{"formula": "amorphous SiO₂ terminated with 2.1 OSiMe3 and 2.1 OH per nm²", "case": "surface Si atom (bonded to O and 2 C, and to O of the adsorbate; 1.9 Å below the adsorbate-free surface's top heavy atom) beside reacted benzaldehyde (turned into C8H9O (with CH3 from the slab, on Si)), θ = 0.69 nm⁻²", "xc": "r2SCAN+rVV10", "remark": "one small patch, and a learned potential made the glass; the surface is metastable, as it has a lower form; other products may be lower", "bond length Si-O [Å]": 1.69, "bond length Si-C [Å]": 1.85, "bond length Si-O (to the adsorbate) [Å]": 1.63}